formula & space group & case & functional & remark & defect formation enthalpy ΔH$_f$ [eV] \\
\hline
ordered Ge$_{2.5}$Si$_{0.5}$N$_4$ & Pm, #6 & neutral N vacancy (V$_\text{N}$) (site 1 of 8), 28-atom supercell, elemental reference states & LDA & doubtful: it includes the strain energy of another functional's geometry & 3.12 \\